crystal; symmetry; method; remark; result
monoclinic terbium erbium actinium oxide (TbErAc2O6); P21/c; r²SCAN; 4f levels left out; "convex hull distance ΔE_hull 0.0 meV/atom; crystal density 9.15 g/cc"
monoclinic potassium cerium yttrium sulfide (K2CeYS4); P2/m; r2SCAN+rVV10; -; electron band mass 0.81 mₑ